Computed values

HfSiO4 (space group I41/amd), Y on Hf's site, net spin 1 μB at charge 0 and 0 μB at charge -1 by HSE06 + one-dimensional multiphonon theory (remark: the carrier changes its orbital on the way; depends on the cell's size; from an extrapolated curve; other routes probably dominate; such values missed their lab check badly, and real capture can be far faster) => direct multiphonon capture cross-section at 150 K (hole capture at charge -1) 1e-15 cm²